Computed values

Q: What does rev-vdW-DF2//r2SCAN+rVV10 give for the reaction O-H* + Ta(OMe)5 → O-Ta(OMe)4* + MeOH (first ligand exchange) on low-cristobalite SiO2(101) carrying 4.9 single (Q³) SiOH groups per 100 Å² (A_cell = 1.63 nm²) (remark: not checked against measurements)?
A: The adsorption energy E_ads of the reactant (negative = exothermic) is -1.32 eV, the reaction energy after byproduct desorption, relative to the separated reactants is -0.79 eV, the ΔE from infinitely separated reactants to infinitely separated products for the best of the sites tested is -1.10 eV, the reaction energy from isolated reactants to adsorbed products (before desorption) is -1.74 eV and the E_des of the gas-phase product is 0.96 eV.